Calculated properties

Crystal  Symmetry  Functional  Result
ordered Sb$_2$S$_{0.5}$Se$_{1.5}$Te  No. 160  HSE06+D3(BJ)  m$_e$* 0.28 mₑ
SrAg$_2$SnSi  No. 107  SCAN+rVV10  heat of formation -0.4 eV per atom